Calculated properties

r2SCAN+rVV10 gives monoclinic BiSn4Te2Se in No. 10 a ρλ product along the least favorable axis of 22.5 ×10⁻¹⁶ Ω m².